Simulation summary

- Al–N bond-breaking reaction in the etching of AlN by aqueous HF2⁻ with NH4⁺, modeled by the Al(OH)2(H2O)-NHAl(OH)2(H2O) cluster, 3 additional explicit water molecules, 1 M preassociated etchant, incoming ligand binds to the metal first: r²SCAN-D4/SMD//B3LYP-D4 (remark: this method missed its lab check; the change with temperature is unreliable; the metal has fewer neighbors than in many solids, so may react far more easily than its film; the metal may hold too few waters; ωB97M-V's barriers on metals are below measured ones; forms with a further bridge, which can be much lower, were left out) log10 of the Eyring rate constant per bond (s⁻¹) at 80 °C and 1 M preassociated etchant 6.9
- aqueous cleavage of the Si-H bond of SiH(SiH3)2-H (a cluster model of silicon) by water (helped by ethylenediamine), plus 3 explicit H2O, etchant conc. 1 M, proceeding associatively: PBE0-D3(BJ)/SMD//B3LYP-D4 (remark: this method missed its lab check; the change with temperature is unreliable) log10 of the per-bond transition state theory rate in s⁻¹ at 80 °C in 1 M etchant 0.7
- Cl⁻ attack on an In(OH)2(H2O)-OIn(OH)2(H2O) cluster representing In2O3 with In–O bond rupture in aqueous medium, 3 added explicit waters, c(etchant) = 1 mol/L, via initial addition of the new group to the metal: r²SCAN-D4/SMD//B3LYP-D4 (remark: this method missed its lab check; the change with temperature is unreliable; the metal has fewer neighbors than in many solids, so may react far more easily than its film; the metal may hold too few waters; ωB97M-V's barriers on metals are below measured ones; forms with a further bridge, which can be much lower, were left out) log10 of the per-bond transition state theory rate in s⁻¹ at 80 °C in 1 M etchant 5.8
- aqueous Si-N bond-breaking etch reaction between two HF molecules and the Si(NHSiH3)2F-NHSiH3 cluster model of SiN_x, extra explicit H2O: 3, etchant: 1 mol/L, preassociated, mechanism: associative: LC-ωPBE-D3(BJ)/SMD//B3LYP-D4 (remark: this method missed its lab check; the change with temperature is unreliable; ωB97M-V's Si-N barriers are far below those from measured etch rates) log10 of the Eyring rate constant per bond (s⁻¹) at 80 °C and 1 M preassociated etchant 3.9
- the aqueous cleavage of the Si-Si bond of SiF3-Si(SiH3)3 (a cluster model of silicon) by water, 3 further explicit waters, in pure water, associative path: LC-ωPBE-D3(BJ)/SMD//B3LYP-D4 (remark: this method missed its lab check; the change with temperature is unreliable) log10 k (Eyring, per bond, k in s⁻¹, 80 °C, pure water) -1.1, log10 k (Eyring, per bond, k in s⁻¹, 160 °C, pure water) -0.2
- the aqueous cleavage of the Si-H bond of Si(OSiH3)(SiH3)(OH)-H (a cluster model of silicon with oxygen) by water, 3 further explicit waters, in pure water, associative path: r²SCAN-D4/SMD//B3LYP-D4 (remark: this method missed its lab check; the change with temperature is unreliable) log10 k (Eyring, per bond, k in s⁻¹, 80 °C, pure water) 0.8, log10 k (Eyring, per bond, k in s⁻¹, 160 °C, pure water) 1.3
- aqueous cleavage of the Si-O bond of Si(CH3)-O at a corner of the cage Si4O6, whose other corners bear H (a cluster model of a low-k organosilicate) by HF, plus 3 explicit H2O, etchant conc. 1 M, proceeding associatively: ωB97M-V/C-PCM//B3LYP-D4 (remark: this method missed its lab check; the change with temperature is unreliable) log10 of the per-bond transition state theory rate in s⁻¹ at 80 °C in 1 M etchant 1.5
- the aqueous cleavage of the Ti-N bond of Ti(NH2)3-NHTi(NH2)3 (a cluster model of a nitrogen-rich nitride of Ti) by acid hydrolysis with H3O⁺, 3 further explicit waters, etchant at 1 mol/L, hydrolysis: r²SCAN-D4/SMD//B3LYP-D4 (remark: this method missed its lab check; the change with temperature is unreliable; the metal has fewer neighbors than in many solids, so may react far more easily than its film; the metal may hold too few waters; ωB97M-V's barriers on metals are below measured ones; forms with a further bridge, which can be much lower, were left out) log10 of the per-bond transition state theory rate in s⁻¹ at 80 °C in 1 M etchant 5.8, log10 of the per-bond transition state theory rate in s⁻¹ at 160 °C in 1 M etchant 7.2
- aqueous InCl2(H2O)-AsH2 + HBr reaction (In–As cleavage, InAs cluster model), 3 additional explicit water molecules, 1 M preassociated etchant, incoming ligand binds to the metal first: PBE0-D3(BJ)/SMD//B3LYP-D4 (remark: this method missed its lab check; the change with temperature is unreliable; the metal has fewer neighbors than in many solids, so may react far more easily than its film; the metal may hold too few waters; ωB97M-V's barriers on metals are below measured ones) log10 of the Eyring rate constant per bond (s⁻¹) at 80 °C and 1 M preassociated etchant 6.0
- cleavage of the Si-O bond in the hydrogen silsesquioxane model cluster SiH2(OSiH3)-OSiH3 by aqueous H3PO4, plus 3 explicit H2O, etchant conc. 1 M, proceeding associatively: r²SCAN-D4/SMD//B3LYP-D4 (remark: this method missed its lab check; the change with temperature is unreliable) log10 of the per-bond transition state theory rate in s⁻¹ at 80 °C in 1 M etchant 1.9, log10 of the per-bond transition state theory rate in s⁻¹ at 160 °C in 1 M etchant 2.0
- aqueous cleavage of the Si-N bond of Si(NH2)3-NHSiH3 (a cluster model of silicon nitride) by water (helped by acetic acid), plus 3 explicit H2O, etchant conc. 1 M, proceeding associatively: ωB97M-V/C-PCM//B3LYP-D4 (remark: this method missed its lab check; the change with temperature is unreliable; ωB97M-V's Si-N barriers are far below those from measured etch rates) log10 of the per-bond transition state theory rate in s⁻¹ at 80 °C in 1 M etchant 4.4
- SiH(SiH3)2-SiH3 + H2O (F⁻-assisted aqueous Si–Si cleavage, Si cluster model), plus 3 explicit H2O, etchant conc. 1 M, proceeding associatively: DLPNO-CCSD(T)/CBS//B3LYP-D4 plus ωB97M-V/SMD solvation (remark: this method missed its lab check; the change with temperature is unreliable) log10 of the per-bond transition state theory rate in s⁻¹ at 80 °C in 1 M etchant -8.5
- F⁻ attack on a GeH(GeH3)2-SiH3 cluster representing SiGe with Ge–Si bond rupture in aqueous medium, 3 more waters included explicitly, 1 mol dm⁻³ etchant, proceeds directly with no adduct: PBE0-D3(BJ)/SMD//B3LYP-D4 (remark: this method missed its lab check; the change with temperature is unreliable; ωB97M-V's barriers for Ge and SiGe are far above those from measured etch rates) log10 of the per-bond transition state theory rate in s⁻¹ at 80 °C in 1 M etchant -15.4
- Si–C bond cleavage by aqueous F⁻ in the low-k organosilicate cluster model Si(OH)3-CH3, plus 3 explicit H2O, etchant conc. 1 M, proceeding associatively: DLPNO-CCSD(T)/CBS//B3LYP-D4 plus ωB97M-V/SMD solvation (remark: this method missed its lab check; the change with temperature is unreliable) log10 of the per-bond transition state theory rate in s⁻¹ at 80 °C in 1 M etchant -12.5
- reaction of Si(OCH3)2(CH2CH2CH3)-OCH3 with the OH⁻ ion in water that breaks the Si-O bond, plus 3 explicit H2O, etchant conc. 1 M, proceeding associatively: PBE0-D3(BJ)/SMD//B3LYP-D4 (remark: this method missed its lab check; the change with temperature is unreliable) log10 of the per-bond transition state theory rate in s⁻¹ at 80 °C in 1 M etchant -1.6
- cleavage of the Al–O bond by aqueous OH⁻ in the AlF2(H2O)-OAl(OH)2(H2O) cluster model of Al2O3, extra explicit H2O: 3, etchant: 1 mol/L, reaction type: hydrolysis: r²SCAN-D4/SMD//B3LYP-D4 (remark: this method missed its lab check; the change with temperature is unreliable; the metal has fewer neighbors than in many solids, so may react far more easily than its film; the metal may hold too few waters; ωB97M-V's barriers on metals are below measured ones; forms with a further bridge, which can be much lower, were left out) log10 of the per-bond transition state theory rate in s⁻¹ at 80 °C in 1 M etchant 9.9
- aqueous cleavage of the Ge-H bond of GeH(GeH3)2-H (a cluster model of germanium) by HF with HCl, direct mechanism with no adduct intermediate, 3 additional explicit waters, preformed etchant complex at 1 mol/L: r²SCAN-D4/SMD//B3LYP-D4 (remark: this method missed its lab check; the change with temperature is unreliable; ωB97M-V's barriers for Ge and SiGe are far above those from measured etch rates) log10 of the Eyring rate constant per bond (s⁻¹) at 80 °C and 1 M preassociated etchant -4.5
- aqueous-phase scission of the Si-O linkage by HF with H3O⁺ in the Si(CH3)3-OSiH3 cluster representing a low-κ organosilicate dielectric, direct mechanism with no adduct intermediate, 3 additional explicit waters, preformed etchant complex at 1 mol/L: DLPNO-CCSD(T)/CBS//B3LYP-D4 plus ωB97M-V/SMD solvation (remark: this method missed its lab check; the change with temperature is unreliable) log10 of the Eyring rate constant per bond (s⁻¹) at 80 °C and 1 M preassociated etchant -1.6
- aqueous cleavage of the Si-C bond of Si(OH)3-C2H5 (a cluster model of a low-k film, as made or after a plasma) by water, 3 further explicit waters, in pure water, dissociative path: LC-ωPBE-D3(BJ)/SMD//B3LYP-D4 (remark: this method missed its lab check; the change with temperature is unreliable) log10 k (Eyring, per bond, k in s⁻¹, 80 °C, pure water) -18.9, log10 k (Eyring, per bond, k in s⁻¹, 160 °C, pure water) -14.7
- hydrolytic scission by liquid water of the silicon–oxygen bond in Si(OH)3-OPO(OH)2 (a cluster representing phosphorus-doped silica glass), extra explicit H2O: 3, medium: pure water, mechanism: associative: DLPNO-CCSD(T)/CBS//B3LYP-D4 plus ωB97M-V/SMD solvation (remark: this method missed its lab check; the change with temperature is unreliable) log10 k (Eyring, per bond, k in s⁻¹, 80 °C, pure water) 5.5, log10 k (Eyring, per bond, k in s⁻¹, 160 °C, pure water) 5.6
- aqueous hydrolysis of the silicon–nitrogen bond by H2O in silicon nitride modeled as the Si(NH2)2F-NHSiH3 cluster, extra explicit H2O: 4, medium: pure water, mechanism: associative: r²SCAN-D4/SMD//B3LYP-D4 (remark: this method missed its lab check; the change with temperature is unreliable; ωB97M-V's Si-N barriers are far below those from measured etch rates) log10 k (Eyring, per bond, k in s⁻¹, 80 °C, pure water) 5.4, log10 k (Eyring, per bond, k in s⁻¹, 160 °C, pure water) 4.8
- Ge–H bond-breaking reaction between HF and the Ge(GeH3)2F–H cluster model of Ge in water, plus 3 explicit H2O, etchant conc. 1 M, proceeding associatively: LC-ωPBE-D3(BJ)/SMD//B3LYP-D4 (remark: this method missed its lab check; the change with temperature is unreliable; ωB97M-V's barriers for Ge and SiGe are far above those from measured etch rates) log10 of the per-bond transition state theory rate in s⁻¹ at 80 °C in 1 M etchant -7.2
- the aqueous cleavage of the Si-N bond of SiF3-NHSiH3 (a cluster model of silicon nitride) by NH2O⁻, 3 further explicit waters, etchant at 1 mol/L, associative path: r²SCAN-D4/SMD//B3LYP-D4 (remark: this method missed its lab check; the change with temperature is unreliable; ωB97M-V's Si-N barriers are far below those from measured etch rates) log10 of the per-bond transition state theory rate in s⁻¹ at 80 °C in 1 M etchant 6.7
- the aqueous cleavage of the Si-Br bond of SiH(SiH3)2-Br (a cluster model of silicon after a halogen's etch) by HF, 3 further explicit waters, etchant at 1 mol/L, direct path with no adduct: ωB97M-V/C-PCM//B3LYP-D4 (remark: this method missed its lab check; the change with temperature is unreliable; rough, as its top isn't a saddle) log10 of the per-bond transition state theory rate in s⁻¹ at 80 °C in 1 M etchant 7.0